Calculated properties

r2SCAN meta-GGA predicts that L10 MnGa [P4/mmm] has an rms vibrational amplitude of manganese in the c direction at 298 K of 0.085 Å, a 298 K rms displacement ⟨u_⊥c²⟩^(1/2) of manganese atoms of 0.076 Å, an rms vibrational amplitude of gallium in the c direction at 298 K of 0.077 Å and a 298 K rms displacement ⟨u_⊥c²⟩^(1/2) of gallium atoms of 0.077 Å.
r²SCAN+U+rVV10 gives VOBr (vanadium(III) oxybromide) [Pmmn] a root-mean-square displacement of vanadium atoms along a at 298 K of 0.069 Å, a u_rms(V) along b at 298 K of 0.063 Å, an rms vibrational amplitude of vanadium in the c direction at 298 K of 0.099 Å, a root-mean-square displacement of oxygen atoms along a at 298 K of 0.077 Å, a u_rms(O) along b at 298 K of 0.064 Å and an rms vibrational amplitude of oxygen in the c direction at 298 K of 0.106 Å.
r²SCAN+rVV10 gives ordered Hg0.25Cd0.75Te [I-42m] an rms vibrational amplitude of mercury in the c direction at 298 K of 0.187 Å, a 298 K rms displacement ⟨u_⊥c²⟩^(1/2) of mercury atoms of 0.188 Å, an rms vibrational amplitude of cadmium in the c direction at 298 K of 0.161 Å, a 298 K rms displacement ⟨u_⊥c²⟩^(1/2) of cadmium atoms of 0.162 Å, an rms vibrational amplitude of tellurium in the c direction at 298 K of 0.138 Å and a 298 K rms displacement ⟨u_⊥c²⟩^(1/2) of tellurium atoms of 0.140 Å.
r2SCAN meta-GGA predicts that Pb2(BO3)Br [P321] has an rms vibrational amplitude of bromine in the c direction at 298 K of 0.150 Å and a 298 K rms displacement ⟨u_⊥c²⟩^(1/2) of bromine atoms of 0.186 Å.
r²SCAN+rVV10 gives 1T-tantalum carbosulfide [P-3m1] an rms vibrational amplitude of tantalum in the c direction at 298 K of 0.069 Å, a 298 K rms displacement ⟨u_⊥c²⟩^(1/2) of tantalum atoms of 0.063 Å, an rms vibrational amplitude of carbon in the c direction at 298 K of 0.076 Å, a 298 K rms displacement ⟨u_⊥c²⟩^(1/2) of carbon atoms of 0.066 Å, an rms vibrational amplitude of sulfur in the c direction at 298 K of 0.071 Å and a 298 K rms displacement ⟨u_⊥c²⟩^(1/2) of sulfur atoms of 0.071 Å.
r2SCAN meta-GGA gives Sr2Cu(OH)6 (strontium hexahydroxocuprate(II)) [P2_1/c] a root-mean-square displacement of oxygen atoms along a at 298 K of 0.113 Å, a u_rms(O) along b at 298 K of 0.103 Å, an rms vibrational amplitude of oxygen in the c direction at 298 K of 0.102 Å, a root-mean-square displacement of hydrogen atoms along a at 298 K of 0.159 Å, a u_rms(H) along b at 298 K of 0.156 Å and an rms vibrational amplitude of hydrogen in the c direction at 298 K of 0.146 Å.
r²SCAN+U predicts that In2AlMoO6 [R3] has an rms vibrational amplitude of oxygen in the c direction at 298 K of 0.075 Å and a 298 K rms displacement ⟨u_⊥c²⟩^(1/2) of oxygen atoms of 0.068 Å.
r²SCAN+rVV10 gives NbOBr2 [C2] a root-mean-square displacement of niobium atoms along a at 298 K of 0.101 Å, a u_rms(Nb) along b at 298 K of 0.065 Å, an rms vibrational amplitude of niobium in the c direction at 298 K of 0.087 Å, a root-mean-square displacement of oxygen atoms along a at 298 K of 0.134 Å, a u_rms(O) along b at 298 K of 0.068 Å and an rms vibrational amplitude of oxygen in the c direction at 298 K of 0.118 Å.
r²SCAN+rVV10 gives ZrSnF6 [P2/c] a root-mean-square displacement of zirconium atoms along a at 298 K of 0.076 Å, a u_rms(Zr) along b at 298 K of 0.089 Å, an rms vibrational amplitude of zirconium in the c direction at 298 K of 0.070 Å, a root-mean-square displacement of tin atoms along a at 298 K of 0.098 Å, a u_rms(Sn) along b at 298 K of 0.106 Å and an rms vibrational amplitude of tin in the c direction at 298 K of 0.097 Å.
r²SCAN+U predicts that CaNi2O3(O2) [Pmmn] has a root-mean-square displacement of calcium atoms along a at 298 K of 0.073 Å, a u_rms(Ca) along b at 298 K of 0.126 Å, an rms vibrational amplitude of calcium in the c direction at 298 K of 0.092 Å, a root-mean-square displacement of nickel atoms along a at 298 K of 0.066 Å, a u_rms(Ni) along b at 298 K of 0.065 Å and an rms vibrational amplitude of nickel in the c direction at 298 K of 0.081 Å.
r²SCAN+rVV10 predicts that RhSeF [C2/m] has a root-mean-square displacement of fluorine atoms along a at 298 K of 0.120 Å, a u_rms(F) along b at 298 K of 0.102 Å and an rms vibrational amplitude of fluorine in the c direction at 298 K of 0.098 Å.
r2SCAN meta-GGA predicts that Sr3Al4O9 [P-1] has a root-mean-square displacement of strontium atoms along a at 298 K of 0.086 Å, a u_rms(Sr) along b at 298 K of 0.087 Å, an rms vibrational amplitude of strontium in the c direction at 298 K of 0.087 Å, a root-mean-square displacement of aluminum atoms along a at 298 K of 0.077 Å, a u_rms(Al) along b at 298 K of 0.073 Å and an rms vibrational amplitude of aluminum in the c direction at 298 K of 0.074 Å.